Computed values

Within rev-vdW-DF2, CH₃NHCHC* dissociation to CH₂NHCHC* + H* at the (111) surface of nickel is found to have a r(C···H) of the scissile bond in the transition structure of 1.58 angstrom, an absolute value of the transition-state imaginary frequency, frozen slab of 929 cm⁻¹, a net Bader charge on the adsorbate in the activated complex of -0.39 e and a zero-point energy contribution to the forward activation barrier of -0.19 eV. the surface reaction CH₃CCH_ads → CH₃CC_ads + H_ads on RhAl(110), Al/Rh termination was studied in rev-vdW-DF2, where its r(C···H) of the scissile bond in the transition structure equals 1.55 angstrom, its absolute value of the transition-state imaginary frequency, frozen slab equals 854 cm⁻¹, its net Bader charge on the adsorbate in the activated complex equals -0.60 e and its zero-point energy contribution to the forward activation barrier equals -0.17 eV. Within rev-vdW-DF2, the reaction MoH2Cp2* + O* → MoH2(cyclo[CCHCHCHCH])(Cp)* + OH* on Mo(110) is found to have a r(C···H) of the scissile bond in the transition structure of 1.53 angstrom, a dTS(H-O), forming bond of 1.20 angstrom, an absolute value of the transition-state imaginary frequency, frozen slab of 1337 cm⁻¹ and a net Bader charge on the adsorbate in the activated complex of -2.12 e. the step in which adsorbed CH₃NCH₂ and adsorbed O react to give adsorbed CH₃NCH and adsorbed OH on Cu(111) was studied in rev-vdW-DF2, where its r(C···H) of the scissile bond in the transition structure equals 1.38 angstrom, its dTS(H-O), forming bond equals 1.25 angstrom, its absolute value of the transition-state imaginary frequency, frozen slab equals 1328 cm⁻¹, its net Bader charge on the adsorbate in the activated complex equals -1.00 e and its zero-point energy contribution to the forward activation barrier equals -0.17 eV. Within rev-vdW-DF2, the step in which adsorbed CH₃CH and adsorbed O react to give adsorbed CH₃C and adsorbed OH on Rh(211) is found to have a r(C···H) of the scissile bond in the transition structure of 1.41 angstrom, a dTS(H-O), forming bond of 1.23 angstrom, an absolute value of the transition-state imaginary frequency, frozen slab of 1377 cm⁻¹, a net Bader charge on the adsorbate in the activated complex of -0.74 e and a zero-point energy contribution to the forward activation barrier of -0.15 eV. Within rev-vdW-DF2, the reaction tmeda* + O* → CH3N(CH3)CH2CHN(CH3)CH3* + OH* on Co(0001) (tmeda: tetramethylethylenediamine) (remark: a lower path, on which other bonds change too, may exist) is found to have a r(C···H) of the scissile bond in the transition structure of 1.49 angstrom, a dTS(H-O), forming bond of 1.16 angstrom, an absolute value of the transition-state imaginary frequency, frozen slab of 1043 cm⁻¹, a net Bader charge on the adsorbate in the activated complex of -0.91 e and a zero-point energy contribution to the forward activation barrier of -0.15 eV. Within rev-vdW-DF2, the step in which adsorbed CHNC(CH₃)NC and adsorbed O react to give adsorbed CNC(CH₃)NC and adsorbed OH on Ru(0001) is found to have a r(C···H) of the scissile bond in the transition structure of 1.48 angstrom, a dTS(H-O), forming bond of 1.30 angstrom, an absolute value of the transition-state imaginary frequency, frozen slab of 1611 cm⁻¹, a net Bader charge on the adsorbate in the activated complex of -1.69 e and a zero-point energy contribution to the forward activation barrier of -0.17 eV. Within rev-vdW-DF2, the reaction cyclo[CH2CH2CH2CHCH2CH2CHCH]* → cod* + H* on Al/Ir-terminated IrAl(110) (cod: 1,5-cyclooctadiene) (remark: the barrier may be too low, as DFT didn't follow the whole path) is found to have a r(C···H) of the scissile bond in the transition structure of 1.53 angstrom, an absolute value of the transition-state imaginary frequency, frozen slab of 495 cm⁻¹, a net Bader charge on the adsorbate in the activated complex of -0.36 e and a zero-point energy contribution to the forward activation barrier of -0.13 eV.